Computed values

According to r2SCAN+rVV10, the neutral point defect V_Mn in MnNiZn₆ in P4/mmm (32-atom supercell) has an electronic DOS in a window of about ±0.4 eV centered on the Fermi energy of 0.326 states/eV per atom, a spin polarization P close to the Fermi level of -11.51 %, a total spin moment ms of the cell of 9.947 μ_B and a highest spin moment of any atom of 3.657 μ_B.
According to DFT (r2SCAN), the neutral point defect Hᵢ in NiAuTe₄ in P2/m (24-atom supercell) has a maximum change in position of a host atom of 0.542 angstrom.
At the DFT-PBEsol level, Pd₇AlGe₂ in I4/mmm shows an electronic DOS in a window of about ±0.4 eV centered on the Fermi energy of 0.298 states/eV per atom.
At the TM level, SrMgCu2Si2 in P-3m1 shows an electronic DOS in a window of about ±0.4 eV centered on the Fermi energy of 0.405 states/eV per atom.
According to DFT (r2SCAN), Ti₇WSn₂C₄P₂ in P3m1 (intermediate defect pair) has an electronic DOS in a window of about ±0.4 eV centered on the Fermi energy of 0.391 states/eV per atom and a defect–defect interaction energy (negative if attractive) of 0.008 eV.
At the r2SCAN+rVV10 level, the point defect La_Zr in scheelite-type ZrGeO₄ (1 in every 4 substituted) shows a total spin moment ms of the cell of 1 μ_B and a highest spin moment of any atom of 0.225 μ_B.
According to DFT (r2SCAN), the (001) surface of Pd2Ge3 in Pnma (6.3 Å film) has an electronic DOS in a window of about ±0.2 eV centered on the Fermi energy of 0.451 states/eV per atom.
At the hybrid DFT (HSE06) level, the point defect S_N (site 6 of 8) in ZrTa₄Nb₃N₈ in P3m1 (x_S = 3.12%) shows an electronic DOS in a window of about ±0.4 eV centered on the Fermi energy of 0.143 states/eV per atom.
According to MS-PBEl, NbWS₄ in Cm has an electronic DOS in a window of about ±0.4 eV centered on the Fermi energy of 0.353 states/eV per atom.
According to hybrid DFT (HSE06), MgCd₃Zn₂Te₆ in Cm has a D_calc of 5.299 g/cm3, a mean NN distance of 2.730 angstrom, an a-axis lattice constant of 23.50 angstrom, a lattice constant b of 4.514 angstrom, a lattice constant c of 7.430 angstrom and a cell angle beta (conventional cell) of 90.02 deg.
According to hybrid DFT (HSE06), Ba₂PtPd(010) surface in P2₁/m (6.9 Å thick) has an E_vac − E_CBM of 2.51 eV.
At the rVV10 level, the point defect Ta_Mo (next to 6 S) in Mo₃ReS₆Se₂ in Imm2 (1 in every 6 substituted) shows an electronic DOS in a window of about ±0.4 eV centered on the Fermi energy of 0.180 states/eV per atom.
At the r2SCAN+rVV10 level, Ir substituting for Rh in LiRhGa2 in Fm-3m (1 in 8) shows an electronic DOS in a window of about ±0.4 eV centered on the Fermi energy of 0.356 states/eV per atom.
At the DFT (LDA) level, V substituting for Zr in ZrNiCu4 in F-43m (12.5% V) shows an electronic DOS in a window of about ±0.4 eV centered on the Fermi energy of 0.505 states/eV per atom.
According to DFT-PBEsol, Pb₃SSe₂ in P2₁/m has a V/N of 27.5 A^3/atom.
According to DFT (r2SCAN), ZrMo₄ in I4/m has a V/N of 16.7 A^3/atom.
According to DFT (r2SCAN), a neutral Zn-on-Sn antisite in RuZnSn4 in I4/mcm (24-atom cell, from the pure elements) (remark: doubtful) has a defect formation enthalpy ΔHf of -0.12 eV.
According to DFT-PBEsol, CoNi₅PdSb in I2₁2₁2₁ has an electronic DOS in a window of about ±0.4 eV centered on the Fermi energy of 1.167 states/eV per atom, a spin polarization P close to the Fermi level of -56.55 %, a highest spin moment of any atom of 1.881 μ_B and a ΔE_mix vs. P4/mmm CoNi₆Sb and P4/mmm CoPd₆Sb of 21.30 meV per atom.
At the AM05 level, Nb₅Sn(100) surface in Cmmm (6.9 Å thick) (remark: doubtful: it includes the strain energy of another functional's geometry) shows an E_surf of 2.30 J m⁻².
According to r2SCAN+rVV10, the (100) surface of Fe2Co3Ni4 in C2/m (10.0 Å film) has an E_surf of 3.04 J m⁻².
According to r2SCAN+SOC, V₃C in Cmcm has an electronic DOS in a window of about ±0.4 eV centered on the Fermi energy of 0.523 states/eV per atom.
At the DFT (r2SCAN) level, Hf₂In₅(100) surface in P4/mbm (5.1 Å thick) shows a work function of 4.26 eV.
According to DFT (r2SCAN), CoPt₉Ni₂ in P4/mmm has an electronic DOS in a window of about ±0.4 eV centered on the Fermi energy of 1.072 states/eV per atom, a spin polarization P close to the Fermi level of -35.14 % and a highest spin moment of any atom of 2.298 μ_B.
According to HISS, Ni₅In₃Sn₂(110) surface in Cmcm (7.9 Å thick) (remark: doubtful: it includes the strain energy of another functional's geometry) has an E_surf of 1.50 J m⁻².